Simulation summary

PBEsol gives VWMo2Si8 in I-4m2, No. 119 (remark: doubtful: the average over energy may be far from the value at the Fermi level itself, and can even change the other way) a N(E) within ~0.4 eV of E_F of 0.262 states/eV per atom.

PBEsol predicts that CuAl5 in Pmmn, No. 59 (under an applied pressure of 3 GPa) has a N(E) within ~0.4 eV of E_F of 0.387 states/eV per atom.

LDA predicts that Al5BN3P3 in Cm (at 3 GPa) has a N(E) within ~0.4 eV of E_F of 0.068 states/eV per atom.

optB86b-vdW gives HfMoSe4 in P-3m1, No. 164 a N(E) within ~0.4 eV of E_F of 0.195 states/eV per atom.

GFN1-xTB (tight binding) predicts that NbMoS4 in P-3m1, No. 164 (remark: doubtful: it relaxed to a cell whose proportions differ from the given one's by over 8%) has a N(E) within ~0.4 eV of E_F of 0.462 states/eV per atom.

PBEsol gives Ru6Rh7Co in P3m1, No. 156 a N(E) within ~0.4 eV of E_F of 1.205 states/eV per atom, a spin polarization near E_F of -0.76 % and a largest local magnetic moment (spin contribution) of 1.537 μ_B.

RPBE predicts that NbW3S3Se5 in Cm (-1.5% uniaxial strain along [001]) (remark: doubtful) has a N(E) within ~0.4 eV of E_F of 0.269 states/eV per atom.

PBEsol gives Ni8Ge3Si in Pmm2, No. 25 (under uniaxial strain of +0.75% in the [010] direction) a N(E) within ~0.4 eV of E_F of 0.551 states/eV per atom, an E_strain of 0.543 meV/atom and an applied uniaxial stress (σ > 0 for tension) of 2.014 GPa.

LDA predicts that Ta4NbCr3C4 in Pm (on the lattice of Ta4NbMo3C4) has a N(E) within ~0.4 eV of E_F of 0.619 states/eV per atom.

PBE gives ScHf3Al12 in P4mm, No. 99 (under uniaxial strain of -1% in the [001] direction) a N(E) within ~0.4 eV of E_F of 0.297 states/eV per atom, an E_strain of 0.911 meV/atom and an applied uniaxial stress (σ > 0 for tension) of -1.822 GPa.

LDA gives V2GaO4 in Fd-3m, No. 227 ((110) in-plane biaxial strain of -2%) a N(E) within ~0.4 eV of E_F of 0.655 states/eV per atom, an E_strain of 6.897 meV/atom and an avg. in-plane stress (+ = tension) of -5.442 GPa.

PBE+D3(BJ) gives Ca3AsTaO7 in I4mm a N(E) within ~0.4 eV of E_F of 0.055 states/eV per atom.